{"formula": "BaCaMgMoO6", "sg": "F-43m", "xc": "LDA", "remark": "doubtful: the cell and its end members may not have kept one structure", "mixing enthalpy with respect to Fm-3m Ba2MgMoO6 and Fm-3m Ca2MgMoO6 [meV/atom]": 18.37}